BrO2RbS [Pmmn, No. 59] by r2SCAN+rVV10 => mean Rb Bader volume 27.1 Å3, mean S Bader volume 12.8 Å3, mean Br Bader volume 36.2 Å3, mean O Bader volume 19.3 Å3
GeNbTi [P-62m, No. 189] by DFT-r2SCAN => mean Ti Bader volume 11.0 Å3, mean Nb Bader volume 17.6 Å3, mean Ge Bader volume 20.8 Å3